DFT results

DFT-PBEsol run on HfZr3Ta2Nb2Ge4 (C2) finished: average DOS within approximately ±0.4 eV of the Fermi level = 0.504 states/eV per atom, highest Gamma-point phonon wavenumber of the calculated cell = 278.6 cm⁻¹, mixing energy relative to Zr₂TaNbGe₂ and Hf₂TaNbGe₂ in the Immm structure = 0.242 meV atom⁻¹
DFT-r2SCAN run on LuIrCoIn (Imm2, #44) finished: average DOS within approximately ±0.4 eV of the Fermi level = 0.437 states/eV per atom
DFT-r2SCAN run on Cd3Zn3O2Te4 (Cm) finished: average DOS within approximately ±0.4 eV of the Fermi level = 0.154 states/eV per atom
rVV10 run on AlGa5N3P3 (Cm) finished: average DOS within approximately ±0.4 eV of the Fermi level = 0.085 states/eV per atom, highest Gamma-point phonon wavenumber of the calculated cell = 654.7 cm⁻¹, mixing energy relative to Al₂NP and Ga₂NP in the R3m structure = 13.02 meV atom⁻¹
DFT-PBEsol run on Ti₂RuZn (P4/mmm, #123) finished: average DOS within approximately ±0.4 eV of the Fermi level = 0.560 states/eV per atom
DFT-HSE06 run on Cr₂MoRh₉ (P3̄m1, #164) finished: average DOS within approximately ±0.4 eV of the Fermi level = 0.653 states/eV per atom, degree of spin polarisation around EF = 25.18 %, largest local magnetic moment (spin contribution) = 3.302 μ_B
DFT-r2SCAN run on AuNa3 (I4/mmm) finished: average DOS within approximately ±0.4 eV of the Fermi level = 0.280 states/eV per atom, highest Gamma-point phonon wavenumber of the calculated cell = 199.0 cm⁻¹
DFT-PBEsol run on In₂SiSTe₂ (Fmm2, #42) finished: average DOS within approximately ±0.4 eV of the Fermi level = 0.438 states/eV per atom, highest Gamma-point phonon wavenumber of the calculated cell = 359.9 cm⁻¹
DFT-PBEsol run on HfScAu₈Zn₂ (P1̄, #2), P = 4.5 GPa finished: average DOS within approximately ±0.4 eV of the Fermi level = 0.328 states/eV per atom
DFT-HSE06 run on ZnTe (P6₃/mmc, #194) finished: average DOS within approximately ±0.4 eV of the Fermi level = 0.269 states/eV per atom
DFT-HSE06 run on KAg₄NBr₂ (R3̄m, #166) finished: average DOS within approximately ±0.4 eV of the Fermi level = 0.088 states/eV per atom
DFT-r2SCAN run on HfTaS₂Se₂ (P2/m, #10) finished: average DOS within approximately ±0.4 eV of the Fermi level = 0.375 states/eV per atom
HSEsol run on FeCo₃B₂ (Fmm2, #42) finished: average DOS within approximately ±0.4 eV of the Fermi level = 0.226 states/eV per atom, degree of spin polarisation around EF = 1.62 %, largest local magnetic moment (spin contribution) = 3.143 μ_B
AM05 run on Si₅C₃Sn₂ (Imm2, #44) finished: average DOS within approximately ±0.4 eV of the Fermi level = 0.262 states/eV per atom
DFT-r2SCAN run on Mn₃NiN (P4̄m2, #115) finished: average DOS within approximately ±0.4 eV of the Fermi level = 0.471 states/eV per atom, highest Gamma-point phonon wavenumber of the calculated cell = 669.5 cm⁻¹, largest local magnetic moment (spin contribution) = 3.260 μ_B
DFT-HSE06 run on HfZrB₄ (Pmma, #51), 2/2 superlattice finished: average DOS within approximately ±0.4 eV of the Fermi level = 0.082 states/eV per atom
r2SCAN+SOC run on La2Zn3Hg3Si2 (C2) finished: average DOS within approximately ±0.4 eV of the Fermi level = 0.270 states/eV per atom, mixing energy relative to LaZn₃Si and LaHg₃Si in the I4mm structure = -19.27 meV atom⁻¹
optB88-vdW run on BaPd₂Sn (C2/m, #12) finished: average DOS within approximately ±0.4 eV of the Fermi level = 0.584 states/eV per atom
mBEEF run on W₃VSi₂C₆ (P3m1, #156), P = 5 GPa finished: average DOS within approximately ±0.4 eV of the Fermi level = 0.463 states/eV per atom
DFT-HSE06 run on fluorite-type LaH₂ (Fm3̄m, #225) finished: average DOS within approximately ±0.4 eV of the Fermi level = 0.247 states/eV per atom
rev-vdW-DF2 run on Pb3C2Ge (Cm) finished: average DOS within approximately ±0.4 eV of the Fermi level = 0.184 states/eV per atom
DFT-PBEsol run on Nb6CN5 (Amm2) finished: average DOS within approximately ±0.4 eV of the Fermi level = 0.129 states/eV per atom, GH = 177.4 GPa, E_Hill = 444.6 GPa, Poisson's ratio (Voigt–Reuss–Hill average) = 0.253, vL (polycrystal) = 8.295 km s⁻¹, S-wave velocity of the polycrystalline material = 4.772 km s⁻¹
optB88-vdW run on Y8Si5C (I-4) finished: average DOS within approximately ±0.4 eV of the Fermi level = 0.420 states/eV per atom
DFT-PBEsol run on TaW5Li4 (Cmmm) finished: average DOS within approximately ±0.4 eV of the Fermi level = 0.884 states/eV per atom, GH = 35.57 GPa, E_Hill = 91.97 GPa, highest Gamma-point phonon wavenumber of the calculated cell = 430.1 cm⁻¹, Poisson's ratio (Voigt–Reuss–Hill average) = 0.293, vL (polycrystal) = 3.188 km s⁻¹
DFT-PBEsol run on Ba₄InGa₅Si₂ (Imm2, #44) finished: average DOS within approximately ±0.4 eV of the Fermi level = 0.581 states/eV per atom, highest Gamma-point phonon wavenumber of the calculated cell = 293.2 cm⁻¹
rVV10 run on ZrTiSe₆ (Pm, #6) finished: average DOS within approximately ±0.4 eV of the Fermi level = 0.173 states/eV per atom, GH = 17.90 GPa, E_Hill = 46.03 GPa, highest Gamma-point phonon wavenumber of the calculated cell = 301.3 cm⁻¹, Poisson's ratio (Voigt–Reuss–Hill average) = 0.286
DFT-HSE06 run on hexagonal close-packed Pd finished: average DOS within approximately ±0.4 eV of the Fermi level = 1.377 states/eV per atom
SCAN run on MnBi₂O₆ (P3̄1m, #162) (remark: not the ground state) finished: average DOS within approximately ±0.4 eV of the Fermi level = 0.321 states/eV per atom, degree of spin polarisation around EF = -1.47 %, largest local magnetic moment (spin contribution) = 2.768 μ_B
optB88-vdW run on CuPtSn₈ (C222, #21) finished: average DOS within approximately ±0.4 eV of the Fermi level = 0.424 states/eV per atom
DFT-r2SCAN run on CoInO₄ (P2₁/c, #14), using the IrInO₄ cell parameters finished: average DOS within approximately ±0.4 eV of the Fermi level = 0.378 states/eV per atom, degree of spin polarisation around EF = -84.00 %, largest local magnetic moment (spin contribution) = 1.049 μ_B
DFT-HSE06 run on Ti₄Co₂Al₅Ga (I4/mmm, #139) finished: average DOS within approximately ±0.4 eV of the Fermi level = 0.462 states/eV per atom, degree of spin polarisation around EF = -8.42 %, largest local magnetic moment (spin contribution) = 1.099 μ_B, mixing energy relative to Ti₂CoAl₃ and Ti₂CoGa₃ in the P4/mmm structure = -52.96 meV atom⁻¹
DFT-r2SCAN run on SrNiRuGe₂ (F222, #22) finished: average DOS within approximately ±0.4 eV of the Fermi level = 0.391 states/eV per atom